compound; theory; remark; result
Ge(001)/Ir2Si interface; r2SCAN with HSE06 band edges; -; "n-type SBH 0.804 eV; p-type SBH -0.152 eV"
cubic Na2Te(110) with a cubic Bi4Si3O12(110) overlayer; r2SCAN+rVV10; -; "work of separation per unit area 0.758 J/m2; shortest nearest-neighbor distance across the interface 2.17 angstrom; interfacial dipole 0.599 eV"
cubic SrTiO3(100) with a cubic CaO(100) overlayer; r2SCAN+rVV10; -; "work of separation per unit area 1.27 J/m2; shortest nearest-neighbor distance across the interface 2.14 angstrom; interfacial dipole -2.45 eV"
cubic LiF(100) deposited on tetragonal Cu2CdSnS4(001); r2SCAN+rVV10 with HSE06 band edges; -; "hole barrier from LiF into Cu2CdSnS4 -4.31 eV; electron barrier from Cu2CdSnS4 into LiF 6.47 eV"
GaN–AlxGa1−xN (x = 0.8125) heterointerface on GaN(0001); HSE06 + spin-orbit coupling; this method failed a lab check: barrier for holes; hole barrier from GaN into Al0.8125Ga0.1875N 0.426 eV
cubic SrO(100) with a cubic TmTl(100) overlayer; r2SCAN+rVV10; -; "shortest nearest-neighbor distance across the interface 2.18 angstrom; interfacial dipole 3.64 eV"
Zn0.9375Cd0.0625S0.25Se0.75–Ge heterointerface on Ge(110); HSE06 + spin-orbit coupling; this method failed a lab check: barrier for electrons; electron barrier from Zn0.9375Cd0.0625S0.25Se0.75 into Ge 0.0158 eV
Cd2SeTe(001)/PtSi interface; r2SCAN with HSE06 band edges; "this method failed a lab check: a barrier's change between two contacts on one III–V crystal; this method failed a lab check: a barrier's change between two nitrides or other such compounds on Si or Ge"; "n-type SBH 0.0569 eV; p-type SBH 1.04 eV"
cubic SrS(100) with a rhombohedral Sb(01-15) overlayer; r2SCAN+rVV10; -; "shortest nearest-neighbor distance across the interface 3.37 angstrom; interfacial dipole 0.313 eV"
F-43m GaAs(110) on P-43m Cu3VSe4(110); r2SCAN+rVV10; -; "work of separation per unit area 0.811 J/m2; shortest nearest-neighbor distance across the interface 2.29 angstrom; interfacial dipole 0.225 eV"
bilayer with Bi2Te2S on top of Sb2Te3; HSE06 with r2SCAN's spin-orbit shift; -; calculated energy gap of Sb2Te3 0.718 eV
Pm-3m ScF3(110) on Aem2 Bi2TeO5(100); r2SCAN+rVV10 with HSE06 band edges; -; "hole barrier from ScF3 into Bi2TeO5 -3.48 eV; electron barrier from Bi2TeO5 into ScF3 2.23 eV"